{"compound": "monoclinic In₂La₂Tl₃RbO₈", "space_group": "#12", "method": "GGA-PBEsol", "directionally averaged hole effective mass (harmonic mean) [m_0]": 1.125}
{"compound": "V3Mo", "space_group": "Cmcm", "system": "(110) surface, 4.9 Å film", "method": "rev-vdW-DF2", "remark": "doubtful: it includes the strain energy of another functional's geometry", "specific surface energy [J/m²]": 3.00}
{"compound": "CeS2", "space_group": "P4/nmm", "system": "(100) surface, 4.0 Å film", "method": "GGA-PBEsol", "ionisation energy [eV]": 6.67}
{"compound": "rhombohedral GaCrB₂O₆", "space_group": "#148", "method": "PBEsol+SOC", "maximum local spin moment [μB]": 2.815, "largest orbital moment magnitude on any atom [μB]": 0.032}
{"compound": "tetragonal Ag₅Au₃", "space_group": "#119", "system": "(100) face, film 8.1 angstroms in thickness", "method": "GGA-PBEsol", "workfunction [eV]": 4.55}
{"compound": "PtTa2S6", "space_group": "C2/m", "method": "r2SCAN+D3(BJ)", "volume [Å³ per atom]": 19.3}
{"compound": "Cd3Zn2S2Te3", "space_group": "Imm2", "method": "HISS", "computed direct band gap [eV]": 1.863, "directionally averaged hole effective mass (harmonic mean) [m_0]": 0.348}
{"compound": "triclinic Hg₅GaMg₂Te₈", "space_group": "#1", "system": "close dopant pair", "method": "r²SCAN", "computed highest occupied to lowest unoccupied eigenvalue gap [eV]": 0.000, "computed largest eigenvalue gap in the neighborhood of the Fermi level [eV]": 0.235}
{"compound": "orthorhombic ZrGe (zirconium monogermanide)", "space_group": "#63", "system": "(010) face, film 15.1 angstroms in thickness", "method": "HSEsol+SOC", "density of states N(E) averaged over approximately EF ± 0.2 eV [states/eV per atom]": 0.429}
{"compound": "hexagonal Sn₂Rh₄YCa", "space_group": "#187", "system": "(11-20) face, film 4.4 angstroms in thickness", "method": "r2SCAN+SOC", "workfunction [eV]": 3.72}
{"compound": "monoclinic Zn₂AgPd₈", "space_group": "#12", "system": "(100) face, film 19.6 angstroms in thickness", "method": "r²SCAN", "workfunction [eV]": 4.71}
{"compound": "LaAlGeO5", "space_group": "C2/c", "system": "neutral Ge vacancy, 48-atom cell, from the pure elements", "method": "HSE", "remark": "doubtful: it includes the strain energy of another functional's geometry", "E_form [eV]": 7.16}